DFT results

V₄O₃F₉ (P1)
functional: r2SCAN+U
elastic constant (C45): -2.5 GPa
elastic constant (C46): -3.7 GPa
elastic constant (C56): -22.7 GPa

La3FeAu (C2/m)
functional: r²SCAN
largest spin moment within a sphere: 2.51 μB

Y₂GeS₅ (P2₁/c)
functional: r²SCAN
elastic constant (C46): 0.0 GPa

BaMnMo2O8 (R-3)
functional: r2SCAN+U
quadrupole coupling size (Mn): 1.45 MHz
highest NQR line (Mn): 0.436 MHz
field gradient Vzz (Mo): 10.3 ×10²¹ V/m²
field gradient's asymmetry (Mo): 0.00
quadrupole coupling size (Mo): 5.46 MHz
highest NQR line (Mo): 1.64 MHz

Sr₂ScS₃ (P3̄m1)
functional: r²SCAN
remark: metallic, and in good metals electrons carry most of the heat
bulk over shear modulus: 1.51
longitudinal sound speed: 5.81 km/s
transverse sound speed: 3.44 km/s
mean sound speed: 3.81 km/s
Debye temperature: 396 K
minimum lattice thermal conductivity: 0.86 W/(m K)

Eu2AgTe4 (P-4m2)
functional: r2SCAN+rVV10
sizes of spin moments (with spin-orbit coupling, Eu): 6.75 μB
net spin moment (with spin-orbit coupling): 13.50 μB per formula unit

Hg₂UCl₅ (I4/mmm)
functional: r2SCAN+rVV10
wavelength (dip in reflectance): 410 nm
reflectance (dip in reflectance): 11 %

Mg₂Ag₄In₃ (R3̄m)
functional: r²SCAN
reflectance (450 nm): 71 %
reflectance (550 nm): 66 %
reflectance (633 nm): 64 %
reflectance (650 nm): 64 %

AsIF₃ (Pc)
functional: r2SCAN+rVV10
formation energy: -1.79 eV/atom

Na₂UO₃(TeO₃) (R3)
functional: r²SCAN
formation energy: -2.21 eV/atom

Ca₂Ir₅InB₂ (P4/mbm)
functional: r²SCAN
reflectance (450 nm): 44 %
reflectance (550 nm): 50 %
reflectance (633 nm): 47 %
reflectance (650 nm): 47 %

LiUO₂(PO₄) (P1̄)
functional: r²SCAN
computed band gap: 2.38 eV

Nb₂CuSb₃ (P4̄m2)
functional: r²SCAN
formation energy: -0.22 eV/atom

SrRhBi2 (Cmcm)
functional: r2SCAN+rVV10
resistivity times mean free path along worst axis: 49.7 ×10⁻¹⁶ Ω m²

MnRhPuO6 (C2/c)
functional: r2SCAN+U shifted to the HSE06 gap
refractive index at long wavelengths: 3.25
electronic permittivity: 10.6
refractive index at 589 nm: 3.19
birefringence at long wavelengths: 0.373
birefringence at 589 nm: 1.090
onset of direct absorption at 1 per μm: 1.33 eV

Zr₄MoIn₃ (P4/mmm)
functional: r²SCAN
resistivity times mean free path along worst axis: 84.9 ×10⁻¹⁶ Ω m²

SrAuAl₂ (Cmcm)
functional: r²SCAN
wavelength (dip in reflectance): 500 nm
reflectance (dip in reflectance): 48 %

Na3Ce2ScS6 (C2/m)
functional: r²SCAN
formation energy: -2.05 eV/atom

GaAl4Sb5 (Imm2)
functional: r2SCAN + spin-orbit coupling
valence spin splitting: 0.00 meV
conduction spin splitting: 4 meV

Nb₂Au (Fmmm)
functional: r²SCAN
mean Bader charge (Nb): 0.44 e
mean Bader charge (Au): -0.88 e

CaCd₂ZnO₄ (P2/m)
functional: r²SCAN
electron density of states mass: 0.25 m_e
effective density of conduction states at 300 K: 3.1e+18 per cm³
distance to the next conduction band: 4.28 eV
hole mass: 1.1 m_e
hole density of states mass: 4.9 m_e
effective density of valence states at 300 K: 2.7e+20 per cm³

RbPb₂LaCl₈ (Pmmm)
functional: r2SCAN+rVV10
electrons per atom (filled shells, La 4f): 0.2
band centre from the valence band top (filled shells, La 4f): -1.16 eV
electrons per atom (filled shells, Cl 3p): 5.5
band centre from the valence band top (filled shells, Cl 3p): -1.45 eV

Ac(CN₂)F (Cmcm)
functional: r²SCAN
volume: 14.5 Å³/atom

Sr₄Ni₃C₅ (C2/m)
functional: r²SCAN
elastic constant (C11): 118 GPa
elastic constant (C12): 33.4 GPa
elastic constant (C13): 81.8 GPa
elastic constant (C22): 138 GPa
elastic constant (C23): 40.4 GPa
elastic constant (C33): 103 GPa